compound; space group; system; functional; remark; result
the Σ65 (810)[001] symmetric tilt grain boundary in fcc Ir; -; -; r²SCAN; this method missed its lab check; "grain boundary energy 1.885 J/m²; excess volume per area 0.35 Å"
gas-phase EI fragmentation pathway BH2(SiH3) + e⁻ → BH(SiH3) + H⁺ + 2e⁻; -; -; CCSD(T)//ωB97X-D3(BJ); not checked against measurements; thermochemical threshold energy at 0 K 17.89 eV
pristine Cu(111) compared to a-SiO2 with a surface OH density of 4.1 per nm²; -; initial uptake of WCl5 with no inhibitor, precursor pressure of 10 Pa; transition-state theory on rev-vdW-DF2//r2SCAN+rVV10 (no better than guessing on published processes); "this method missed its lab check on sticking probabilities; first steps on ideal surfaces, not a film's selectivity; one patch of a glass that a learned potential made; the slab has a lower form; this approach missed its lab check on selectivity; uptake on Cu(111) may be too high"; log10 of the uptake rate on Cu(111) over that on SiO2 (250 °C) 1.3
clean (110) facet of W; -; "HfCl4 adsorbed on a full inhibitor layer of thiophene (bound by thiophene → C4H4S*; 2.7 per nm²), lateral cell area: 1.48 nm²"; transition-state theory on optB88-vdW//r2SCAN+rVV10; "not checked against measurements; with estimated vibrations"; "Arrhenius activation energy of molecular desorption (250 °C) 0.79 eV; log10 of the rate constant of molecular desorption in s⁻¹ (150 °C) 8.9; log10 of the rate constant of molecular desorption in s⁻¹ (250 °C) 10.7; log10 of the rate constant of molecular desorption in s⁻¹ (350 °C) 11.9"
Zn-doped tetragonal (P42/nmc) ZrO2 with Zn on 6.25% of cation sites and compensating vacancies on 3.12% of O sites; -; cell and ions relaxed to zero stress, single Zr30Zn2O62 SQS cell; GGA-PBEsol; not checked against measurements; "shortest edge of the pseudocubic cell 5.070 Å; middle edge of the pseudocubic cell 5.076 Å; longest edge of the pseudocubic cell 5.159 Å"
HZO; Pc; interstitial P (P_i) diffusion, an ordered alloy, path: the lowest for long-range travel along one line, charge -1; GGA-PBEsol; not checked against measurements; migration barrier 0.54 eV
bare a-InGaZnO4; -; Co atom (bonded to 7 C, and to Ga of the surface) of intact adsorbed CoCp(CO)2, surface concentration Γ = 0.86 nm⁻²; HSE06 ΔSCF on r2SCAN+rVV10 geometries; "not checked against measurements; one small patch, and a learned potential made the glass; a bond of the surface opens; less sure for a transition metal in a compound"; core-level Co 2p3/2 binding-energy shift (relative to Co bonded to 7 C in gaseous CoCp(CO)2) 0.20 eV
gas-phase dissociative electron attachment e⁻ + SnMe3(SiMe3) → SnMe3 + SiMe3⁻; -; -; B2GP-PLYP-D3(BJ)//ωB97X-D3(BJ); not checked against measurements; thermochemical threshold energy at 0 K 2.21 eV
the reaction MoO2I2* → MoOI2* + O* on Mo(110); -; -; rev-vdW-DF2; this method puts whole depositions too far uphill; reaction energy (each species adsorbed separately) -0.27 eV
alpha-quartz silica; -; Ir-for-Si substitution (IrSi), charge -3, spin 1, about C1 symmetry, nucleus: O with 1 Si at 1.69 Å and 1 Ir at 1.91 Å, part of the defect, 1.91 Å from the atom with the most spin; DD-PBE0 on HSE06 geometries; the ground state is unsure; "isotropic ¹⁷O hyperfine coupling a -9.83 MHz; axial ¹⁷O hyperfine coupling b (A∥ = a + 2b) -13.1 MHz; net spin on the atom (in its Voronoi cell) 0.164 electrons"
am-In2O3; -; "In atom (bonded to 5 O; 3.35 Å from the defect) at interstitial H (charge +1; as a hydroxyl; nearest metals In at 2.5 Å, In at 2.6 Å, In at 2.7 Å, In at 2.8 Å and In at 3.0 Å)"; r²SCAN; "not checked against measurements; a learned potential made the glass; without the cell's charged background, about 0.2 eV higher per unit of positive charge; with the core hole its sign may differ"; "initial-state In 1s binding-energy shift (relative to its element's mean in the defect-free film) 0.29 eV; initial-state In 1s binding-energy shift (relative to the same atom without the defect) 0.02 eV"
aqueous oxidation of the Si-Si bond of SiH2(OH)-SiH2BH3⁻ (a cluster model of boron-doped silicon) by HO2⁻; -; with 3 extra water molecules treated explicitly, 1 mol L⁻¹ etchant, oxidation via a multistep mechanism; ωB97M-V/C-PCM//B3LYP-D4; "this method missed its lab check; continuum solvation is poor at so high a charge"; "Gibbs energy barrier at 25 °C (largest rise from the reactants or any minimum reached first) 49.8 kJ/mol; log10 of the Eyring rate per bond in s⁻¹ (25 °C, 1 mol/L of etchant) 4.1"